DFT results

Compound & Space group & Functional & Shear modulus μ [GPa] & E [GPa] \\
\hline
Hf$_{5}$As$_{4}$ & No. 164 & DFT-r2SCAN & 71 & 179 \\
W$_{2}$Be$_{3}$Si & No. 212 & DFT-r2SCAN & 157 & 385 \\